{"compound": "clean silicon (100) surface with p(2×2) dimer buckling", "system": "band of the umbrella of CH3 bonded to Si (3 modes per cell) at the reacting site after the step SiMe3Cl → SiMe3* + Cl*, 1.2 nm² surface cell", "method": "rev-vdW-DF2", "remark": "not checked against measurements; the product may have lower forms", "IR band intensity per simulation cell (electric field along the surface normal) [km/mol]": 6.1}